GaN, missing N atom (VN), total magnetic moment 1 μB for q = +2 and 0 μB for q = +1 by HISS (remark: one charge is never the lowest (negative U); such values missed their lab check) -> 0 K emission peak width (FWHM) for capture of a CBM electron by the +2 charge state 0.43 eV
gas-phase reaction Hf(CH3)2Cp2 + Si(OH)2(OSiH3)2 → Hf(OSi(OH)(OSiH3)2)(CH3)2Cp + CpH, second reactant: a molecular model of a geminal silanol; surface modeled: silica by transition-state theory with Eckart tunneling on PBE0-D3(BJ)//ωB97X-D3(BJ) (remark: not checked against measurements; part of the path wasn't followed, so the barrier may be higher) -> log10 of the high-pressure-limit rate constant (cm³ molecule⁻¹ s⁻¹) at 100 °C -23.8, log10 of the high-pressure-limit rate constant (cm³ molecule⁻¹ s⁻¹) at 200 °C -22.6, log10 of the high-pressure-limit rate constant (cm³ molecule⁻¹ s⁻¹) at 300 °C -21.7, log10 of the high-pressure-limit rate constant (cm³ molecule⁻¹ s⁻¹) at 400 °C -21.0
InGaZnO₄ in the amorphous phase, Ga atom (bonded to 4 O; 3.50 Å from the defect) at an O vacancy holding one H (charge -1; as H on metal; the missing O was bonded to 1 In, 2 Ga and 1 Zn; nearest metals Ga at 1.8 Å, Ga at 2.1 Å, In at 2.3 Å, Zn at 2.4 Å and In at 3.7 Å) by r2SCAN meta-GGA (remark: not checked against measurements; a learned potential made the glass; metals trap two of the electrons, and in HSE06 such forms are almost never as stable as charge +1; without the cell's charged background, about 0.2 eV higher per unit of positive charge; with the core hole its sign may differ) -> initial-state Ga 1s core-level binding energy shift relative to the Ga average in the defect-free film 0.29 eV, Ga 1s binding energy shift in the initial-state approximation, relative to the same atom without the defect 0.70 eV
α-cristobalite SiO2(101) with 4.9 single silanols per nm², band of the symmetric C-H stretch of CH2 bonded to C and Si (one mode per cell) at the reacting site after the step O-H* + Si(nPr)Cl3 → O-Si(nPr)Cl2* + HCl, 1.6 nm² cell by DFT (PBEsol) (remark: the product may have lower forms) -> average length of the bonds undergoing the stretching vibration 1.108 Å
Cu(100) slab, initially bare, with O surface coverage of 1.0 atoms per square nanometre, periodic surface cell, 1.01 nm² in area by RPBE//r2SCAN+rVV10 (remark: r2SCAN+rVV10 missed its lab check on level shifts) -> WF 4.43 eV, work function shift with respect to the unmodified surface 0.09 eV
wurtzite AlN alloyed with La at 8.33% of the cation sites, (0001) film, biaxial strain ε = 0%, one quasi-random cation arrangement in an Al₄₄La₄N₄₈ cell by r2SCAN meta-GGA (remark: not checked against measurements) -> a-axis lattice parameter 3.184 Å, c-axis lattice constant 5.082 Å
nitrogen substituting for oxygen in amorphous indium gallium zinc oxide (In:Ga:Zn = 3:1:1), where the host O had one 1.87 Å bond to Ga and three bonds to In of 2.18, 2.25 and 2.30 Å by HISS (remark: a learned potential made the glass; not checked against measurements, and a related check on crystals missed; one site in one model) -> reaction energy E_r for occupying the vacant O site from ½N₂ (charge state going from 0 to -1, electron chemical potential at the CBM, negative if downhill) -0.26 eV, reaction energy E_r for occupying the vacant O site from ½N₂ (charge state going from +2 to -1, electron chemical potential at the CBM, negative if downhill) -1.30 eV
Si, Al on a lattice site (AlSi), -1 charge state, T_d symmetry by PBEsol at r2SCAN's lattice -> average Al–Si bond length (4 bonds of the defect Al, 64-site supercell, single k-point) 2.411 Å
amorphous In-Ga-Zn oxide (In:Ga:Zn = 1:1:4), Zn atom (bonded to 4 O; 3.40 Å from the defect) at an O vacancy holding one H (charge +1; as H on metal; the missing O was bonded to 1 In, 1 Ga and 2 Zn; nearest metals Ga at 1.9 Å, Zn at 2.0 Å, In at 2.5 Å, Zn at 2.6 Å and Zn at 3.3 Å) by r2SCAN meta-GGA (remark: not checked against measurements; a learned potential made the glass; without the cell's charged background, about 0.2 eV higher per unit of positive charge; with the core hole its sign may differ) -> initial-state Zn 1s core-level binding energy shift relative to the Zn average in the defect-free film 0.06 eV, Zn 1s binding energy shift in the initial-state approximation, relative to the same atom without the defect 0.05 eV
nitrogen substituting for oxygen in amorphous Ga₂O₃, site-averaged value by HSE06 hybrid DFT (remark: a learned potential made the glass; not checked against measurements, and a related check on crystals missed) -> reaction energy E_r for occupying the vacant O site from ½N₂ (charge state going from 0 to -1, electron chemical potential at the CBM, negative if downhill) -0.77 eV, reaction energy E_r for occupying the vacant O site from ½N₂ (charge state going from +2 to -1, electron chemical potential at the CBM, negative if downhill) -2.39 eV
AlN (P63mc), wurtzite structure, in compression along [2-1-10], other stresses relaxed by r2SCAN meta-GGA -> transverse strain perpendicular to the loading direction and to [0001] at 0.8% compressive strain 0.2 %, transverse strain perpendicular to the loading direction and to [0001] at 2% compressive strain 0.6 %, transverse strain perpendicular to the loading direction and to [0001] at 4% compressive strain 1.1 %, transverse strain perpendicular to the loading direction and to [0001] at 6% compressive strain 1.6 %, transverse strain perpendicular to the loading direction and to [0001] at 8% compressive strain 2.1 %, transverse strain perpendicular to the loading direction and to [0001] at 10% compressive strain 2.6 %
amorphous Al₂O₃ capacitor with W(110) electrodes and 6.2 excess O atoms per nm², W atom (bonded to 1 O at 2.06 Å and 10 W at 2.69 to 3.25 Å; bonded to the added O; 4.4 Å into the electrode from the electrode's outer plane) at interstitial O (3.3 Å into the electrode from the electrode's outer plane) in a stack by r2SCAN ΔSCF (remark: atoms' shifts narrowly missed their lab check; one small model of the interface; the stack has a lower, rebuilt form) -> defect-induced shift in the W 4f binding energy of the same atom 0.22 eV
gas-phase reaction CoBr → Co + Br by a collision-limit estimate on CCSD(T)//PBE0-D3(BJ) (remark: not checked against measurements; a large T1 diagnostic) -> log10 of the upper limit to the high-pressure-limit rate constant (s⁻¹) at 200 °C -14.7, log10 of the upper limit to the high-pressure-limit rate constant (s⁻¹) at 300 °C -9.6, log10 of the upper limit to the high-pressure-limit rate constant (s⁻¹) at 400 °C -5.9
the reaction CH2CCHCH* + O* → CH2CCHC* + OH* on Ir(111) by optB88-vdW//rev-vdW-DF2 (remark: the same calculation in rev-vdW-DF2 missed its lab check) -> activation barrier with respect to the separately adsorbed reactants 1.41 eV
H-terminated 4H-SiC(0001) (one H per surface Si atom), etch step (*C)3SiF + HF(g) + H2O(g) → (*C)2SiF2 + *CH + H2O(g) (HF breaking the Si-C back bond, with H2O as the proton's relay), simulation box with 0.98 nm² in-plane area by r2SCAN+rVV10 (remark: on the hexagonally stacked one of this polytype's two terraces) -> change in supercell dipole along the outward surface normal, from the pre-reaction surface to the post-reaction surface free of gaseous products -0.03 e Å
a-InZnO (In:Zn = 1:1), O atom (bonded to 1 In and 3 Zn at 1.91 to 2.18 Å), no defects, quench #3 by LAK on r2SCAN geometries (remark: such values missed their lab check; a learned potential made the glass) -> C_Q(¹⁷O) 1.92 MHz
dissociation of WHF₂ into WHF and F in the gas phase by PBE0-D3(BJ)//ωB97X-D3(BJ) (remark: not checked against measurements; a ground state's spin is unsure) -> D_0 5.75 eV
CH3CH2CHC adsorbed on Ru/Si-terminated CsCl-type RuSi(110) by rev-vdW-DF2 -> net adsorbate charge (Bader partitioning of the electron density) -1.02 e, work function change upon adsorption at one adsorbate per 0.97 nm² -0.46 eV, top harmonic vibrational frequency of the adsorbed species 3011 cm⁻¹
amorphous HfO2 with 6.7 OH per nm², after replacing 3.3 OH per nm² by Br, reaction OH(surface) + 1/2 Br2(g) → Br(surface) + 1/2 O2(g) + 1/2 H2(g), 1.20 nm² cell by HSE06//r2SCAN+rVV10 (remark: not checked against measurements; a rebuilt layer, which a real surface needn't reach; one patch of a glass that a learned potential made) -> average reaction energy from zero to this coverage 1.65 eV
LiAl (Fd-3m), substitutional Li on the Al sublattice paired with a single Al vacancy by r2SCAN meta-GGA (remark: not checked against measurements; its lowest form is Li vacancy plus 2 × Li on Al's site) -> complex binding energy (Li vacancy and 2 × Li on Al's site, positive if bound) -0.46 eV
Mo2C (Pbcn), Al on C's site, rich limits set by the pure elements or spontaneous vacancies, ignoring other compounds by RPBE on r2SCAN geometries (remark: not checked against measurements) -> defect formation energy of dissolved Al, Mo-rich chemical potentials, bulk Al reference 4.26 eV, defect formation energy of dissolved Al, C-rich chemical potentials, bulk Al reference 4.80 eV
non-crystalline In–Ga–Zn oxide with [In]:[Ga]:[Zn] = 4:1:1, O atom (bonded to 3 In and 1 Ga at 1.84 to 2.46 Å), no defects, quench #2 by r2SCAN meta-GGA (remark: such values missed their lab check; a learned potential made the glass) -> C_Q(¹⁷O) 1.72 MHz, EFG asymmetry parameter η 0.74
reaction of the F⁻ anion with B(OH)₂–NHSiH₃ (model compound for SiBN) that cleaves the B–N linkage in water, 3 extra explicit H2O, [etchant] = 1 M, associative pathway by LC-ωPBE-D3(BJ)/SMD//B3LYP-D4 (remark: this method missed its lab check) -> G(TS4) − G(separated reactants) for B-N cleavage at 25 °C 73.8 kJ mol⁻¹, Gibbs energy ΔG of the post-reactive complex relative to the reactants at infinite separation (25 °C) 17.8 kJ mol⁻¹
isolated system of one neutral ruthenium atom and one neutral cadmium atom, lowest electronic state found, relative to the separated-atom limit by scalar-relativistic LDA (remark: not checked against measurements) -> interatomic potential at 0.35 Å 8332.8 eV, interatomic potential at 0.4 Å 5707.4 eV, interatomic potential at 0.45 Å 4078.5 eV, interatomic potential at 0.5 Å 3016.9 eV, interatomic potential at 0.6 Å 1722.5 eV, interatomic potential at 0.7 Å 991.7 eV
adsorbate-free Mo(110), C atom (bonded to H and 2 C) of intact adsorbed Pt(MeCp)Me3, adsorbed at a surface density of 0.89 × 10¹⁴ per cm² by PBEsol ΔSCF on r2SCAN+rVV10 geometries (remark: its lab check passed, but had no case like this; partly dissociated, with a bond stretched by over 18%) -> E_B(C 1s) (E_F = 0, calibrated to one experimental line) 283.81 eV
gaseous Si(OH)(OtBu)3, name: tris(tert-butoxy)(hydroxy)silane by ωB97M-V without VV10//ωB97X-D3(BJ) -> permanent dipole moment (PDM) 0.44 D
fifth transition state in the aqueous cleavage of the Si-O bond of SiF3-OSi(OH)3 (a cluster model of SiO2) by H3PO4, 3 further explicit waters, etchant at 1 mol/L, associative path; at this point: Si-O breaks by ωB97M-V/SMD//B3LYP-D4 -> Si–O(leaving group) Wiberg bond index 0.09, IAO atomic charge at the Si centre 1.99 e, IAO atomic charge on the departing O atom -0.88 e
isolated system of one neutral niobium atom and one neutral tellurium atom, lowest electronic state found, relative to the separated-atom limit by scalar-relativistic r2SCAN (remark: not checked against measurements) -> interatomic potential at 0.8 Å 613.8 eV, interatomic potential at 0.9 Å 386.1 eV, interatomic potential at 1 Å 253.4 eV, interatomic potential at 1.1 Å 170.1 eV, interatomic potential at 1.2 Å 115.1 eV, interatomic potential at 1.3 Å 78.21 eV
ligand loss from Al(N(CH₃)₂)2Cl* to give Al(N(CH₃)₂)Cl* and N(CH₃)₂* on aluminum/rhodium-terminated RhAl(110) by harmonic transition-state theory on rev-vdW-DF2 (remark: this method missed its lab check on barriers) -> log₁₀ of the forward rate constant k_f (s⁻¹) at 200 °C 6.5, log₁₀ of the forward rate constant k_f (s⁻¹) at 300 °C 7.7, log₁₀ of the forward rate constant k_f (s⁻¹) at 400 °C 8.6, 300 °C reverse rate constant per site at unit coverages, log10(k/s⁻¹) 8.0, log10 of the reactive sticking coefficient at 300 °C 0.0
CoAl (Pm-3m), under [111] uniaxial tensile stress by r2SCAN meta-GGA (remark: run without spin, though a magnetic state lies lower at the highest stress) -> ε_trans along [1-10] at ε_axial = +15% -2.6 %, ε_trans along [1-10] at ε_axial = +17.5% -3.1 %, ε_trans along [1-10] at ε_axial = +20% -3.5 %, ε_trans along [1-10] at ε_axial = +22.5% -4.0 %, ε_trans along [1-10] at ε_axial = +25% -4.4 %, ε_trans along [1-10] at ε_axial = +27.5% -4.8 %
W₅Si₃ (I4/mcm), missing Si atom (VSi), the 8h Si site by r2SCAN + defect scattering theory (remark: not checked against measurements; spin-orbit coupling would change it) -> direction-averaged residual resistivity per atomic percent in the dilute limit 25.6 μΩ cm per at.%, specific residual resistivity along the a axis (dilute limit) 26.3 μΩ cm per at.%, out-of-plane (c-axis) residual resistivity per at.%, dilute limit 24.2 μΩ cm per at.%
an extra Ru atom in organosilicate glass (SiCOH) with two methyl groups to three Si, charge +1, Fermi level at mid-gap, mean over cells' lowest sites by PBEsol on r2SCAN geometries (remark: not checked against measurements; the glass is a bond-switching model) -> solution energy with bulk ruthenium as the reference state 6.14 eV, solution energy referenced to the isolated Ru atom -1.63 eV